Simulation summary

Q: What does DFT-HSE06 give for a V_O–2H complex near the a-SiO2/a-InGaZnO4 interface in model 2 (within non-crystalline SiO2, 1.7 Å from interface no. 1) (remark: one site in one model; the passivant doesn't stay bonded at the defect; includes a wider rearrangement of the stack; an unsure charge correction; its depth differs with its charge; this method missed its lab check)?
A: The Fermi level above the amorphous InGaZnO4 VBM at which charge states +4 and 0 have equal formation energy is 2.38 eV.

Task: estimate the DFT-r2SCAN result for an O vacancy with 2 N in place of 2 O beside it near the interface of amorphous Al2O3 on amorphous InGaZnO4 (0.7 Å into the amorphous InGaZnO4 from interface 2) (remark: one site in one model; one charge is only metastable; the glass itself may hold the carrier; includes a wider rearrangement of the stack; an unsure charge correction; the same calculation in HSE06 missed its lab check).
Answer: Fermi level above the amorphous InGaZnO4 VBM at which charge states +3 and +2 have equal formation energy 1.58 eV

Task: estimate the HISS result for extra H atom at an interstitial site near the amorphous HfO2/amorphous InGaZnO4 interface (1.9 Å inside a-InGaZnO4 from interface 1, O coordination number 1 (q = +1) and 1 (q = -1)) (remark: one site in one model; one charge is only metastable; the glass itself may hold the carrier; the H stays a proton, with its electrons on the stack's own atoms; a charge may be bound only by the small cell; the same calculation in HSE06 missed its lab check).
Answer: Fermi level above the amorphous InGaZnO4 VBM at which charge states 0 and -1 have equal formation energy 3.58 eV